First-principles data

Calculations on FeCo₂PdN [No. 123] (+2.25% shear strain between [110] and [001]) with DFT (r2SCAN) yield a magnetic moment of 1.33 μB/atom.
Calculations on In2MnZnF6 [Fm-3m] with PBEsol+SOC yield a magnetic moment of 0.50 μB/atom.